First-principles data

Formula  Symmetry  Functional  Mixing energy relative to In5As3Sb2 and Ga5As3Sb2 in the Cm structure [meV per atom]
In4GaAs3Sb2  Cm  PBE  11.94